Computed values

the third transition state in the aqueous cleavage of the W-O bond of WO2(OH)-OWO2OH (a cluster model of WO3) by Cl⁻ (3 further explicit waters, etchant at 1 mol/L, a path on which the metal first binds the new group; at this point: W-O breaks) was studied in ωB97M-V/SMD//B3LYP-D4, where its intrinsic atomic orbital charge on the central W equals 1.98 e and its intrinsic atomic orbital charge on the leaving O equals -0.82 e.